First-principles data

[Boltzmann equation in r2SCAN] SrSi₂ [P4₃32], temperature: 300: r2SCAN BTE mode-averaged phonon linewidth normalized by frequency at room temperature = 1.53 %, r2SCAN BTE coherent share of κ_lat at room temperature = 4.57 %
[r2SCAN] AlFe₄ [I4/m], (310) face: work function = 4.28 eV
[r2SCAN with the gap of G₀W₀@r2SCAN, with independent particles] Ta₂Sb₄O₁₁ [P1̄], gap: G0W0, wavelength: 532, pitch: 239, height: 266: refractive index n of the film at 532 nm = 2.24, thin-film extinction coefficient (k) at λ = 532 nm = 0.00
[r2SCAN] AuSrBaSi₃ [Cmme]: formation energy from the elements = -0.68 eV/atom